Crystal, Case, Method, Remark, VBM depth below vacuum [eV]
MoSeTe, "isolated sheet, 180°-twisted bilayer, Se-on-Te stacking", DFT-LDA, doubtful, 4.4
ScSbSe2Te, isolated sheet, HSE06 hybrid DFT, doubtful, 4.9